[PBEsol on HSE06 bands with spin–orbit coupling] germanium carbide in R3̄m, rhombohedral (remark: doubtful): orientation-averaged electron mobility at 300 K = 499.3 cm²/Vs, c-axis electron mobility μ_n (300 K) = 649.0 cm²/Vs, electron mobility (strain-plane average, 300 K) = 536.7 cm²/Vs, directionally averaged hole mobility at 300 K = 562.1 cm²/Vs, basal-plane hole mobility at 300 K = 787.3 cm²/Vs, μ_h along c at 300 K = 111.7 cm²/Vs
[PBEsol on HSE06 bands with spin–orbit coupling] InIrZrMg in F4̄3m, cubic, +3% biaxial strain in the (001) plane: orientation-averaged electron mobility at 300 K = 33.55 cm²/Vs, electron mobility (strain-plane average, 300 K) = 30.75 cm²/Vs, cross-plane electron mobility (normal to the strained plane, 300 K) = 39.14 cm²/Vs, directionally averaged hole mobility at 300 K = 76.36 cm²/Vs, 300 K average hole mobility in the plane of the applied strain = 78.42 cm²/Vs, 300 K hole mobility in the direction normal to the strained plane = 72.25 cm²/Vs
[PBEsol on HSE06 bands with spin–orbit coupling] tetragonal rutile tin dioxide, +3.6% biaxial strain in the (110) plane: orientation-averaged electron mobility at 300 K = 456.2 cm²/Vs, electron mobility (strain-plane average, 300 K) = 475.8 cm²/Vs, cross-plane electron mobility (normal to the strained plane, 300 K) = 417.1 cm²/Vs; vs lab value: unstrained SnO2 (P42/mnm): electron mobility = 260 cm²/(V s)
[PBEsol on HSE06 bands with spin–orbit coupling] 2H-WS2 in P63/mmc, -1% uniaxial strain along [1-100]: orientation-averaged electron mobility at 300 K = 244.9 cm²/Vs, electron mobility μ_e in the loading direction at T = 300 K = 245.6 cm²/Vs, average μ_e perpendicular to the stress direction at T = 300 K = 244.5 cm²/Vs, directionally averaged hole mobility at 300 K = 835.8 cm²/Vs, longitudinal hole mobility μ_h (along the stress, T = 300 K) = 879.1 cm²/Vs, average hole mobility perpendicular to the stress at 300 K = 814.1 cm²/Vs
[PBEsol on HSE06 bands with spin–orbit coupling] YRhTe in F-43m, -2.4% biaxial strain in the (111) plane: orientation-averaged electron mobility at 300 K = 354.2 cm²/Vs, electron mobility (strain-plane average, 300 K) = 142.7 cm²/Vs, cross-plane electron mobility (normal to the strained plane, 300 K) = 777.4 cm²/Vs, directionally averaged hole mobility at 300 K = 1130 cm²/Vs, 300 K average hole mobility in the plane of the applied strain = 1362 cm²/Vs, 300 K hole mobility in the direction normal to the strained plane = 666.5 cm²/Vs
[PBEsol on HSE06 bands with spin–orbit coupling] Ti₂BaSrN₄ in P4mm, tetragonal: orientation-averaged electron mobility at 300 K = 133.9 cm²/Vs, in-plane (basal) electron mobility at 300 K = 200.9 cm²/Vs, c-axis electron mobility μ_n (300 K) = 0.033 cm²/Vs
[PBEsol on HSE06 bands with spin–orbit coupling] AlGa₃N₄ in Amm2, orthorhombic, -1.5% uniaxial strain along [001]: orientation-averaged electron mobility at 300 K = 1613 cm²/Vs, electron mobility μ_e in the loading direction at T = 300 K = 1584 cm²/Vs, average μ_e perpendicular to the stress direction at T = 300 K = 1628 cm²/Vs, directionally averaged hole mobility at 300 K = 74.79 cm²/Vs, longitudinal hole mobility μ_h (along the stress, T = 300 K) = 81.55 cm²/Vs, average hole mobility perpendicular to the stress at 300 K = 71.42 cm²/Vs; vs lab value: Al0.25Ga0.75N (alloy, amorphous): electron mobility = 63.1 cm²/(V s) (film, 4.6e+10 carriers per cm³, Hall mobility, undoped, pulsed laser deposited)
[PBEsol on HSE06 bands with spin–orbit coupling] rock-salt SrTe in Fm-3m: orientation-averaged electron mobility at 300 K = 64.26 cm²/Vs, directionally averaged hole mobility at 300 K = 45.33 cm²/Vs
[PBEsol on HSE06 bands with spin–orbit coupling] ScBaLiSb₂ in I4̄m2, tetragonal: orientation-averaged electron mobility at 300 K = 115.8 cm²/Vs, in-plane (basal) electron mobility at 300 K = 89.60 cm²/Vs, c-axis electron mobility μ_n (300 K) = 168.3 cm²/Vs, directionally averaged hole mobility at 300 K = 69.51 cm²/Vs, basal-plane hole mobility at 300 K = 53.66 cm²/Vs, μ_h along c at 300 K = 101.2 cm²/Vs
[PBEsol on HSE06 bands with spin–orbit coupling] wurtzite BeS in P63mc, at 4 GPa (remark: doubtful): orientation-averaged electron mobility at 300 K = 697.3 cm²/Vs, in-plane (basal) electron mobility at 300 K = 563.3 cm²/Vs, c-axis electron mobility μ_n (300 K) = 965.3 cm²/Vs
[PBEsol on HSE06 bands with spin–orbit coupling] GaInN₂ in P3m1, trigonal, -3% uniaxial strain along [0001]: orientation-averaged electron mobility at 300 K = 1572 cm²/Vs, electron mobility μ_e in the loading direction at T = 300 K = 1516 cm²/Vs, average μ_e perpendicular to the stress direction at T = 300 K = 1600 cm²/Vs, directionally averaged hole mobility at 300 K = 44.49 cm²/Vs, longitudinal hole mobility μ_h (along the stress, T = 300 K) = 31.49 cm²/Vs, average hole mobility perpendicular to the stress at 300 K = 50.99 cm²/Vs
[PBEsol on HSE06 bands with spin–orbit coupling] Al₃NAs₂ in I4̄m2, tetragonal, +1.5% uniaxial strain along [110]: orientation-averaged electron mobility at 300 K = 1350 cm²/Vs, electron mobility μ_e in the loading direction at T = 300 K = 1093 cm²/Vs, average μ_e perpendicular to the stress direction at T = 300 K = 1479 cm²/Vs, directionally averaged hole mobility at 300 K = 251.5 cm²/Vs, longitudinal hole mobility μ_h (along the stress, T = 300 K) = 275.5 cm²/Vs, average hole mobility perpendicular to the stress at 300 K = 239.6 cm²/Vs
[PBEsol on HSE06 bands with spin–orbit coupling] Ga₂InScN₄ in C2/m, monoclinic: orientation-averaged electron mobility at 300 K = 1147 cm²/Vs, directionally averaged hole mobility at 300 K = 157.1 cm²/Vs
[PBEsol on HSE06 bands with spin–orbit coupling] AlZnScO₄ in R3m, rhombohedral, -1.2% uniaxial strain along [0001]: orientation-averaged electron mobility at 300 K = 159.7 cm²/Vs, electron mobility μ_e in the loading direction at T = 300 K = 125.6 cm²/Vs, average μ_e perpendicular to the stress direction at T = 300 K = 176.7 cm²/Vs
[PBEsol on HSE06 bands with spin–orbit coupling] HfMgN₂ in R3̄m, rhombohedral, at 10 GPa: orientation-averaged electron mobility at 300 K = 336.2 cm²/Vs, in-plane (basal) electron mobility at 300 K = 342.2 cm²/Vs, c-axis electron mobility μ_n (300 K) = 324.3 cm²/Vs, directionally averaged hole mobility at 300 K = 86.58 cm²/Vs, basal-plane hole mobility at 300 K = 90.63 cm²/Vs, μ_h along c at 300 K = 78.50 cm²/Vs
[PBEsol on HSE06 bands with spin–orbit coupling] zinc-blende ZnSe in F-43m, +1.5% uniaxial strain along [110]: orientation-averaged electron mobility at 300 K = 732.2 cm²/Vs, electron mobility μ_e in the loading direction at T = 300 K = 736.5 cm²/Vs, average μ_e perpendicular to the stress direction at T = 300 K = 730.1 cm²/Vs, directionally averaged hole mobility at 300 K = 74.29 cm²/Vs, longitudinal hole mobility μ_h (along the stress, T = 300 K) = 50.80 cm²/Vs, average hole mobility perpendicular to the stress at 300 K = 86.03 cm²/Vs; vs lab value: unstrained ZnSe (F-43m): electron mobility = 0.054 m²/(V s), or 540 cm²/(V s) (300 K, Hall mobility, highest value), hole mobility = 28 cm²/(V s) (298 K)